According to PET-OMat-S (machine-learned potential), Sn replacing vanadium in RuVTa6 (I4/mmm) (1-in-4 replacement) has a substitution energy of 1.1 eV.